Calculated properties

| formula | space group | case | functional | remark | work function Φ [eV] |
|---|---|---|---|---|---|
| CoGaIrSc (110) | F-43m, no. 216 | 8.6 Å thick | hybrid DFT (HSE06) | doubtful: the cells may be in different spin or electronic states, so their differences needn't come from the stated change | 4.11 |